W2SSe3 in P3m1 by DFT-LDA (remark: doubtful: it includes the strain energy of another functional's geometry) => total energy with respect to the P$\bar{3}$m1 configuration with 20% unlike-atom pairs -0.813 meV/atom